Calculated properties

Mo(110) with 0.9 F/nm² on the terrace, etch step *MoOF2 + *F → MoOF3(g) (the Mo is an adatom, and takes F from the terrace), cell area 1.12 nm² / rev-vdW-DF2//r²SCAN+rVV10 (remark: not checked against measurements; a structure isn't fully relaxed; the open-shell product is less sure) / energy change of reaction through to fully separated products 4.25 eV / energy of the desorbed gaseous product relative to its adsorbed state 3.93 eV / desorption energy of the gaseous product from its lowest adsorbed form found 4.14 eV
the reaction CHCHCHCHC* → CHCCHCHC* + H* on Al-terminated θ-CuAl2(001) / r²SCAN+rVV10//rev-vdW-DF2 (remark: not checked against measurements) / reaction energy with each species adsorbed separately -0.13 eV
*CHC → *C2 + *H on CO*-precovered Ru(0001), 7.9 CO* nm⁻², A = 1.02 nm² / r²SCAN+rVV10//rev-vdW-DF2 (remark: not checked against measurements) / reaction energy with each species adsorbed separately 0.69 eV
amorphous SiO2 with 4.1 OH per nm², reaction O-H* + (O)2Sn(NMe2)2* → (O)3Sn(NMe2)* + HNMe2 (later ligand exchange; following O-H* + Sn(NMe2)4 → O-Sn(NMe2)3* + HNMe2 and then O-H* + O-Sn(NMe2)3* → (O)2Sn(NMe2)2* + HNMe2; the grafted Sn is bonded to two O of the surface), 1.45 nm² cell / RPBE//r²SCAN+rVV10 (remark: not checked against measurements; may be largely strain; one patch of a glass that a learned potential made) / net reaction energy to the desorbed, separated products 0.23 eV / ΔEr to the adsorbed product state, prior to desorption -0.29 eV / energy needed to release the adsorbed product into the gas phase 0.51 eV
the reaction Mo(NH)* → MoN* + H* on Mo/N-terminated β-Mo2N(001) / r²SCAN+rVV10//rev-vdW-DF2 (remark: this method puts whole depositions too far uphill; the program warned about an electronic state) / reaction energy with each species adsorbed separately -0.21 eV
the reaction C6H6* → cyclo[CCHCHCHCHCH]* + H* on W(110) / r²SCAN+rVV10//rev-vdW-DF2 (remark: not checked against measurements) / reaction energy with each species adsorbed separately -0.09 eV
the reaction Ta(CH3)2* → Ta(CH3)* + CH3* on Si-terminated TaSi2(10-12) / r²SCAN+rVV10//rev-vdW-DF2 (remark: this method puts whole depositions too far uphill) / reaction energy with each species adsorbed separately -0.60 eV
reaction Al(N(CH3)2)(EtCp)* → Al(EtCp)* + N(CH3)2* on Al/Co-terminated CoAl(110) / r²SCAN+rVV10//rev-vdW-DF2 (remark: this method puts whole depositions too far uphill; the slab's lower magnetic state isn't used) / reaction energy with each species adsorbed separately 0.14 eV
amorphous fluorinated silicon oxide (SiOF) with 7 at.% fluorine (simulation cell Si36F8O68), reaction Si-O + HF → Si-F + H-O of one molecule with one Si-O bond, lowest obtained in a survey of bonds of the same type / r²SCAN+rVV10 (remark: this method missed its lab check on reaction energies; the glass is a bond-switching model) / energy of the product minus that of the free molecule plus the empty glass -0.70 eV
amorphous Si3N4, surface groups: 4.3 NH2/nm² + 4.3 NH/nm², reaction Ru(C6H6)(chd) → Ru(C6H6)* + chd (Ru(C6H6)(chd) = (benzene)(1,3-cyclohexadiene)ruthenium) at a full inhibitor layer of acetic acid (bound by AcOH + NH2* → C2H3O2* + NH3; 4.3 per nm²), less one molecule per cell,, supercell area of 1.16 nm² / r²SCAN+rVV10 (remark: not checked against measurements; its edge-sharing tetrahedra may be unusually reactive; one patch of a glass that a learned potential made; the slab has a lower form) / reaction energy between isolated reactants and isolated products 1.91 eV
the reaction NHN* → NH* + N* on Rh(111) / optB88-vdW//rev-vdW-DF2 (remark: not checked against measurements) / reaction energy with each species adsorbed separately -1.40 eV
conversion of adsorbed AlCl2 and adsorbed NiCl2 into adsorbed AlCl3 and adsorbed NiCl on Al/Ni-terminated NiAl(110) / RPBE//rev-vdW-DF2 (remark: this method puts whole depositions too far uphill) / reaction energy with each species adsorbed separately -0.10 eV
1,3-CHD* → cyclo[CCHCH2CH2CHCH]* + H* on the Co(0001) surface, chd: 1,3-cyclohexadiene / rev-vdW-DF2 (remark: not checked against measurements) / reaction energy with each species adsorbed separately 0.20 eV
SiHN(C(CH3)(NCH3))(CH3)* → Me-amd* + SiH* on the Co/Si-terminated CoSi(100) surface, Me-amd: N,N'-dimethylacetamidinate / rev-vdW-DF2 (remark: not checked against measurements) / reaction energy with each species adsorbed separately -0.22 eV
clean TiN(100), reaction MoCp2H2 → C10H11Mo* + H* (by C-H scission, with the H going to the surface's N; MoCp2H2 = bis(cyclopentadienyl)dihydridomolybdenum), supercell area of 1.16 nm² / r²SCAN+rVV10 (remark: not checked against measurements) / ΔE, separated reactants → adsorbed products -1.12 eV
Si(100)-(2×1):H with one H on each dimer atom, etch step H(g) → H (on the site's own Si), with the surface's Ge-Si parted (the first reaction of H• near the Si-Ge dimer bond of (*Ge)2(*GeH)SiH; Ge in place of three of the site's Si neighbours), cell area 1.18 nm² / RPBE//r²SCAN+rVV10 (remark: not checked against measurements) / energy change from the separated reactants to the product -1.07 eV
dissociation of SiH2Cl2* into SiH2Cl* and Cl* on the Si-terminated HfSi(210) surface (lattice parameters b < c < a) / r²SCAN+rVV10//rev-vdW-DF2 (remark: not checked against measurements) / reaction energy with each species adsorbed separately -0.52 eV
native oxide of molybdenum, modeled as amorphous MoO3 with 4.1 OH per nm², reaction O-H* + HfCp(NMe2)3 → O-Hf(C5H5)(NMe2)2* + HNMe2 (HfCp(NMe2)3 = (cyclopentadienyl)tris(dimethylamido)hafnium), supercell area of 1.46 nm² / r²SCAN+rVV10 (remark: not checked against measurements; one patch of a glass that a learned potential made) / ΔE, separated reactants → adsorbed products -2.49 eV / reaction energy between isolated reactants and isolated products -1.73 eV / energy cost of desorbing the volatile by-product 0.77 eV
the reaction CCHCHCHCHC* → CHCHCHC* + CHC* on Ru/Si-terminated CsCl-type RuSi(110) / rev-vdW-DF2 (remark: not checked against measurements) / reaction energy with each species adsorbed separately 0.80 eV
HfO2 (amorphous), reaction Hf-O + HF → Hf-F + H-O of one molecule with one Hf-O bond, site-averaged over 3 representative bonds / r²SCAN on r²SCAN+rVV10 geometries (remark: the same calculation in r2SCAN+rVV10 missed its lab check on reaction energies; a learned potential made the glass; the search is unsure in glasses with a metal; many such bonds gave no path; at some sites the attacked bond doesn't fully break) / energy of the product minus that of the free molecule plus the empty glass -0.02 eV
reaction chain-C6* → CCCCC* + C* on Si-terminated tetragonal WSi2(112), chain-C6: a chain of bare carbon atoms / optB88-vdW//rev-vdW-DF2 (remark: not checked against measurements; the surface itself rearranges) / reaction energy with each species adsorbed separately 0.62 eV
the reaction Rh(C2H5)F3* → Rh(C2H5)F2* + F* on Al/Rh-terminated RhAl(110) / RPBE//rev-vdW-DF2 (remark: this method puts whole depositions too far uphill) / reaction energy with each species adsorbed separately -0.46 eV
clean C54-TiSi2(001) surface, reaction HfI4 → HfI3* + I*, supercell area of 1.57 nm² / optB88-vdW//r²SCAN+rVV10 (remark: not checked against measurements; other bonds change too; the slab has a lower form) / ΔE, separated reactants → adsorbed products -4.32 eV
reaction Hdmap* → dmap* + H* on Ni(111), Hdmap: 1-dimethylamino-2-propanol, dmap: 1-dimethylamino-2-propoxide / r²SCAN+rVV10//rev-vdW-DF2 (remark: not checked against measurements) / reaction energy with each species adsorbed separately -1.24 eV
surface reaction HfHNCl_ads → HfHN_ads + Cl_ads on HfN(100), Hf/N termination / optB88-vdW//rev-vdW-DF2 (remark: this method puts whole depositions too far uphill; the program warned about an electronic state) / reaction energy with each species adsorbed separately 0.54 eV
the reaction MoO(OH)* → MoO2* + H* on Si-terminated Mo5Si3(110) / RPBE//rev-vdW-DF2 (remark: this method puts whole depositions too far uphill) / reaction energy with each species adsorbed separately -0.26 eV
amorphous Al2O3 surface with an OH density of 7.2 nm⁻², reaction O-H* + SiMe2(C2H4CF3)(NMe2) → O-SiMe2(C2H4CF3)* + HNMe2 (SiMe2(C2H4CF3)(NMe2) = (dimethylamino)dimethyl(3,3,3-trifluoropropyl)silane), supercell area of 1.11 nm² / rev-vdW-DF2//r²SCAN+rVV10 (remark: not checked against measurements; one patch of a glass that a learned potential made; the slab has a lower form) / reaction energy between isolated reactants and isolated products -1.09 eV
low-k organosilicate glass (SiCOH) with a 1:1 CH3:Si ratio (Si22C22O33H66 supercell), reaction Si-O + HBr → Si-Br + H-O of one molecule with one Si-O bond, lowest obtained in a survey of bonds of the same type / r²SCAN+rVV10 (remark: this method missed its lab check on reaction energies; the glass is a bond-switching model) / energy of the product minus that of the free molecule plus the empty glass -0.27 eV
step with initial state CO* and final state C* + O* on Pt (111) / optB88-vdW//rev-vdW-DF2 (remark: not checked against measurements) / reaction energy with each species adsorbed separately 1.81 eV
SiF3I* → SiF3* + I* on the Si-terminated (10-11) surface of hexagonal MoSi2 / r²SCAN+rVV10//rev-vdW-DF2 (remark: not checked against measurements; the surface itself rearranges) / reaction energy with each species adsorbed separately -1.33 eV
surface reaction Al(N(CH3)2)2(acac)(ads) → Al(N(CH3)2)(acac)(ads) + N(CH3)2(ads) on Al/Ir-terminated IrAl(110), acac: acetylacetonate / rev-vdW-DF2 (remark: this method puts whole depositions too far uphill) / reaction energy with each species adsorbed separately -0.34 eV
elementary step Al(CH3CH(CH2)CH3)2I* → Al(CH3CH(CH2)CH3)2* + I* over the Al–Sc-terminated (111) surface of Al3Sc / optB88-vdW//rev-vdW-DF2 (remark: this method puts whole depositions too far uphill; an adsorbate has partly split) / reaction energy with each species adsorbed separately -0.21 eV